| compound | symmetry | functional | result |
|---|---|---|---|
| Ca2SiO3Cl2 | I4/m | r2SCAN shifted to the HSE06 gap | refractive index at long wavelengths 1.72; electronic permittivity 2.95; refractive index at 589 nm 1.74; birefringence at long wavelengths 0.015; birefringence at 589 nm 0.016; Abbe number 52 |
| AlNiPd₂ | I4/mmm | r2SCAN | states at the Fermi level 0.69 per eV per atom |